Compound	Symmetry	System	Theory	Remark	Result	observed
ScHfInN	P-6m2	-	PBEsol	-	electron-phonon resistivity ρ_e-ph at room temperature in the lowest-resistivity direction (SOC included) 8.65 μΩ·cm; electrical resistivity anisotropy ratio (max/min) including spin-orbit coupling 12.78; phonon-limited resistivity at 77 K from the Ziman formula, including spin-orbit coupling 1.63 μΩ·cm; phonon-limited (1/ρ)(dρ/dT) at room temperature (with SOC) 0.401 % per K; electron transport lifetime τ_tr at room temperature (Drude model, SOC included) 26.2 fs; Drude plasma frequency ω_p from PBEsol with SOC 3.87 eV	-
RaZrS3	P63/mmc	(21-30) surface	r2SCAN+rVV10	-	γ_surf 0.52 J/m²	-
Cu5V2O8	P-1	-	r2SCANh	the magnetic order is undecided	maximum local moment m_max 0.65 μB; J_s 0.06 T; energy by which FM order is favored over the best competing order 0.0 meV per magnetic atom	-
Hf2TaPt6	Cmcm	(010) surface	r2SCAN	-	γ_surf 1.70 J/m²	-
BeGa2O4	I-42d	-	HSE06	-	calculated E_g^dir 4.76 eV; calculated E_gap with SO coupling 4.76 eV	-
Mo7Re4RuAl2	P4/mmm	-	r2SCAN	-	G 132 GPa; Young's modulus of elasticity 341 GPa	-
MgGa3GeN5	C2221	temperature: 300	Boltzmann equation in PET-MAD, on a structure that the potential relaxed and DFT didn't	-	mean lattice thermal conductivity κ_L at room temperature (BTE, machine learning potential) 87.79 W m⁻¹ K⁻¹; phonon thermal conductivity in the direction of highest conductivity at room temperature from Boltzmann transport calculations with an ML potential 95.09 W m⁻¹ K⁻¹; lattice thermal conductivity along the least conductive direction at room temperature (BTE, machine-learned potential) 75.31 W m⁻¹ K⁻¹; MLIP-based Boltzmann-transport lattice thermal conductivity anisotropy (highest/lowest direction) at room temperature 1.26; κ_L,avg (300 K, isotopically pure, BTE, MLIP) 96.97 W m⁻¹ K⁻¹; mean frequency-normalised phonon linewidth at room temperature from MLIP-based Boltzmann transport 0.34 %	-
LaTeCl	P4/nmm	-	HSE06	-	calculated E_g^dir 1.19 eV; calculated E_gap with SO coupling 0.88 eV; ρ_calc 5.87 g/cc; energy relative to competing phases -2 meV/atom	-
AgOCN	P21/m	-	HSE06	-	calculated E_g^dir 4.68 eV; calculated E_gap with SO coupling 4.42 eV	-
Zr2TiO6	P21/c	(10-2) surface	r2SCAN	-	γ_surf 1.22 J/m²	-
ZnIn2SnP4	Pmn21	-	r2SCAN+rVV10	-	enthalpy of formation -0.30 eV/atom	-
Sr2CdIrO6	P21/c	-	r2SCAN	-	ρ_calc 7.05 g/cc; energy relative to competing phases -28 meV/atom; E_coh per atom 4.82 eV/atom	-
ordered CuCd0.5Zn0.5Te2	Pmn21	-	r2SCAN	-	√⟨v_F²⟩ 3.98 10⁵ m/s; Drude plasma frequency for E ∥ a 3.24 eV; plasma frequency for light polarized along b 2.69 eV; unscreened plasma frequency along c 3.12 eV	-
IrZn2	I4/mmm	-	r2SCAN+rVV10, from the Fermi surface	-	mean intraband plasma frequency 5.82 eV	-
AlTiN2	R-3m	-	r2SCAN+rVV10	-	lowest principal plasma energy 3.28 eV; ratio of the two largest principal plasma energies (smaller/larger) 1; flat-surface solar absorptance 49 %; visible light transmittance of a film 10 nm thick 90 %; plasmonic quality factor −ε_1/ε_2 at 633 nm 0.00; reflectivity at 633 nm 50 %	-
Cu2Ta4O11	C2221	-	r2SCAN+U	-	relative weight of four-phonon processes in the scattering of heat-conducting phonons at room temperature (r2SCAN+U Boltzmann transport) 18.0 %	-
Tb2PBr2	P-3m1	-	r2SCAN	-	G 14 GPa; Young's modulus of elasticity 36 GPa	-
K	P63/mmc	-	r2SCAN	-	G 1 GPa; Young's modulus of elasticity 3 GPa	K (Im-3m): Young's modulus = 3.52 GPa; K (bcc, Im-3m): shear modulus = 1.3 GPa
ZnSn3O6	Ia-3	-	r2SCAN	-	V/N 13.1 Å³/atom	-
ScMnCo4Al2	R-3m	(01-15) surface	r2SCAN	-	γ_surf 2.20 J/m²	-
Mg(XeF2)2(BF4)2	Fdd2	-	r2SCAN+rVV10	-	enthalpy of formation -2.38 eV/atom	-
CoSc6AlO12	R-3	temperature: 300	r2SCAN	-	LTC in the direction of easiest heat flow at room temperature from the phonon Boltzmann equation at the r2SCAN level 19.21 W m⁻¹ K⁻¹; lattice contribution to the thermal conductivity at room temperature (directional average, single isotope per element, r2SCAN + BTE) 18.28 W m⁻¹ K⁻¹; relative weight of four-phonon processes in the scattering of heat-conducting phonons at room temperature (r2SCAN Boltzmann transport) 2.2 %; κ-weighted median phonon MFP (r2SCAN, BTE, 300 K) 64.1 nm; r2SCAN phonon thermal conductivity in the a direction at room temperature from Boltzmann transport theory 19.21 W m⁻¹ K⁻¹; κ_L along b at room temperature (r2SCAN, phonon BTE) 19.21 W m⁻¹ K⁻¹	-
Sr3Bi2O	Cmcm	-	derived from Boltzmann transport at a constant relaxation time (r2SCAN's bands fitted to HSE06's, with spin-orbit coupling), and from Boltzmann transport with scattering in proportion to the density of states (r2SCAN's bands fitted to HSE06's, with spin-orbit coupling)	-	undoped Seebeck coefficient at room temperature on which both scattering models agree 2 μV/K	-
TbAlB4	P6/mmm	-	r2SCAN	-	bulk resistivity at room temperature 17.2 μΩ·cm	-